DFT results

HI adsorbed on Rh(111) precovered with 6.0 Cl per nm², 1.01 nm² cell | rev-vdW-DF2 | smallest bond length between I of the adsorbate and Rh of the surface: 2.66 angstrom | d_I–H of the adsorbed species: 1.68 angstrom